Simulation summary

Within DFT (r2SCAN), LaIrGe₃(100) surface [I4mm, #107] (8.9 Å thick) (remark: doubtful: it includes the strain energy of another functional's geometry) is found to have a specific surface energy of 1.08 J m-2. The (100) surface of LaRhSi3 [I4mm] (4.3 Å film) was studied in DFT (PBEsol) (remark: doubtful: it includes the strain energy of another functional's geometry), where its specific surface energy equals 1.52 J m-2. Within DFT (PBE), the (110) surface of Ba2YNbO6 [Fm-3m] (9.0 Å film) is found to have a specific surface energy of 1.20 J m-2. Within DFT (PBEsol), corundum-type In₂O₃(0001) surface [R-3c, #167] (12.1 Å thick) is found to have a specific surface energy of 1.21 J m-2. Within PET-OMat-S (machine-learned potential), WP(110) surface [I4₁md, #109] (5.7 Å thick) is found to have a specific surface energy of 1.91 J m-2. Within DFT (LDA), InGaPAs(100) surface [Pmn2₁, #31] (4.1 Å thick) (remark: doubtful: it includes the strain energy of another functional's geometry) is found to have a specific surface energy of 0.63 J m-2. CdZn₃S₂Se₂(11-20) surface [P3m1, #156] (6.0 Å thick) was studied in DFT (PBE), where its specific surface energy equals 0.28 J m-2. ZrO₂(010) surface [Pca2₁, #29] (5.1 Å thick) was studied in DFT (PBEsol), where its specific surface energy equals 1.60 J m-2. When ZrO2 (monoclinic, P21/c) is measured, the mean surface energy is 2.9 J/m² (surface enthalpy, hydrated surface, averaged over facets, calorimetry on nanoparticles). Within PET-OMAD-S (machine-learned potential), Ta₆Mo(001) surface [C2/m, #12] (21.7 Å thick) is found to have a specific surface energy of 2.95 J m-2. TiNiGe₂(100) surface [Pmn2₁, #31] (3.9 Å thick) was studied in DFT (PBEsol), where its specific surface energy equals 1.27 J m-2. The (10-10) surface of hexagonal LiZnSb [P63mc] (15.5 Å film) was studied in SCAN (remark: doubtful: it includes the strain energy of another functional's geometry), where its specific surface energy equals 0.86 J m-2. Within SevenNet-0 (machine-learned potential), L10 NiCu(110) surface (10.6 Å thick) is found to have a specific surface energy of 1.68 J m-2. The (0001) surface of beta-Si3N4 [P63/m] (5.8 Å film) was studied in DFT (r2SCAN), where its specific surface energy equals 2.91 J m-2. Measurements on Si3N4 (phase not stated) find a mean surface energy of 1.8 J/m² (clean powder surface). LaSO(110) surface [Cmce, #64] (10.9 Å thick) was studied in DFT (LDA), where its specific surface energy equals 1.20 J m-2. CaF2-type NiSi₂(110) surface (13.5 Å thick) was studied in PET-OMat-S (machine-learned potential), where its specific surface energy equals 1.10 J m-2. Within DFT (PBE), PdSi(110) surface [P4/nmm, #129] (9.6 Å thick) is found to have a specific surface energy of 0.70 J m-2. InAlGa₂P₄(010) surface [Cm, #8] (7.9 Å thick) was studied in DFT (PBEsol) (remark: doubtful: it includes the strain energy of another functional's geometry), where its specific surface energy equals 0.72 J m-2. Within PET-MAD-S 1.6 (machine-learned potential), Hf₆Al₂CN(110) surface [C2/m, #12] (12.7 Å thick) is found to have a specific surface energy of 2.33 J m-2. Within rigid-ion Morse (force field), the (11-20) surface of MgZn2O3 [P3m1] (9.6 Å film) is found to have a specific surface energy of 1.28 J m-2. Within DFT (PBE), the (010) surface of karrooite (MgTi2O5) [Cmcm] (9.8 Å film) is found to have a specific surface energy of 1.11 J m-2. Within DFT (PBEsol), AlBN₂(010) surface [Cm, #8] (5.3 Å thick) is found to have a specific surface energy of 1.94 J m-2. ZrRuNiSi₂(100) surface [I-4m2, #119] (3.8 Å thick) was studied in r2SCAN+rVV10 (remark: doubtful: it includes the strain energy of another functional's geometry), where its specific surface energy equals 2.40 J m-2. L12 ScIr₃(111) surface (11.2 Å thick) was studied in DFT (r2SCAN) (remark: doubtful: it includes the strain energy of another functional's geometry), where its specific surface energy equals 2.16 J m-2. Ru₂CoCuAl₂(100) surface [Cmmm, #65] (8.2 Å thick) was studied in MACE-MPA-0 (machine-learned potential), where its specific surface energy equals 2.17 J m-2.